Compound & Space group & Functional & Remark & Energy of mixing from TaN and NbN in the P-62m structure [meV/atom] \\
\hline
TaNb$_5$N$_6$ & P$\bar{6}$ & SCAN & doubtful: it includes the strain energy of another functional's geometry & -4.984 \\
TaNbN$_2$ & P321 & RPBE & doubtful: it includes the strain energy of another functional's geometry & -2.462 \\